Calculated properties

| crystal | symmetry | case | experiment | theory | electron affinity χ [eV] |
|---|---|---|---|---|---|
| La3Si6N11 | P4bm | (100) surface, ending in N over Si, from the bulk band edges | - | HSE06 | 0.98 |
| Fe2B2O5 | P-1 | (10-1) surface, ending in O over Fe, B and 2 O, from the bulk band edges | - | r2SCAN+U | 2.13 |
| In3CrF6 | R-3 | (01-12) surface, outermost layer In, subsurface F, from the bulk band edges | - | HSE06 | 2.84 |
| InCrF6 | R-3 | (01-12) surface, outermost layer F, subsurface 2 F, from the bulk band edges | - | r2SCAN+U | 5.47 |
| wurtzite CdSe | P63mc | (10-10) surface, ending in CdSe over CdSe, from the bulk band edges | CdSe (hexagonal, P63mc): electron affinity 4.95 eV | HSE06 | 4.74 |
| potassium ozonide | I4/mcm | (211) surface, outermost layer O, subsurface 2 K, from the bulk band edges | - | r2SCAN | 3.70 |
| FeSeS | Pmn21 | (101) surface, ending in S over Fe, from the bulk band edges | - | HSE06 | 3.82 |
| Sc2(HPO3)3 | P6_3/m | (10-11) surface, outermost layer H, subsurface O and ScPO2, from the bulk band edges | - | HSE06 | 1.77 |
| CaBi2F12 | P-1 | (010) surface, outermost layer 2 F, subsurface Bi, 4 F and Ca, from the bulk band edges | - | HSE06 | 7.77 |
| BaBiO(BO3) | Pnma | (001) surface, outermost layer Ba, subsurface 2 O, from the bulk band edges | - | r2SCAN | 0.79 |
| Be2Ge2AsP3 | C2 | (001) surface, outermost layer half a layer of As, subsurface Be, from the bulk band edges | - | HSE06 | 3.56 |
| Ag3(NO3)2(N3) | Cmc2_1 | (110) surface, outermost layer O, subsurface O, N (out of AgNO), AgO (out of AgNO) and AgNO2, from the bulk band edges | - | r2SCAN | 4.07 |
| LaYV2O8 | I-4m2 | (110) surface, outermost layer 2 O, subsurface YV, from the bulk band edges | - | r2SCAN | 4.83 |
| CuRhSnS4 | Imma | (001) surface, outermost layer Cu, subsurface Rh2S4, from the bulk band edges | - | r2SCAN | 4.61 |
| cubic perovskite cesium cadmium fluoride | Pm-3m | (210) surface, outermost layer half a layer of CsF, subsurface CdF2, from the bulk band edges | - | r2SCAN | 2.41 |
| Zr6O11 | Pmm2 | (100) surface, outermost layer Zr3O6, subsurface Zr3O5, from the bulk band edges | - | r2SCAN | 2.34 |
| BaAuSeF | Cmme | (111) surface, outermost layer half a layer of Au, subsurface Se, from the bulk band edges | - | r2SCAN | 3.12 |
| Mg4NiO5 | C2/m | (201) surface, ending in half a plane of Ni over O, from the bulk band edges | - | r2SCAN+U | 1.10 |
| CaAgSb | Pnma | (101) surface, outermost layer Sb, subsurface Ca, from the bulk band edges | - | HSE06 | 2.72 |
| AgCd2InS4 | I-42m | (101) surface, ending in half a plane of Ag over S, from the bulk band edges | - | r2SCAN+rVV10 | 4.97 |
| Na3AlS3 | P2_1/c | (001) surface, outermost layer S, subsurface Na, from the bulk band edges | - | r2SCAN | 1.50 |
| Y2ScCrS6 | P21/c | (111) surface, ending in S over 3 S, from the bulk band edges | - | r2SCAN | 4.83 |
| Na2Mg(CO3)2 | R-3 | (0001) surface, outermost layer Na, subsurface CO3, from the bulk band edges | - | HSE06 | -0.49 |
| zinc blende magnesium sulfide | - | (100) surface, outermost layer half a layer of Mg, subsurface S, from the bulk band edges | - | r2SCAN | 1.62 |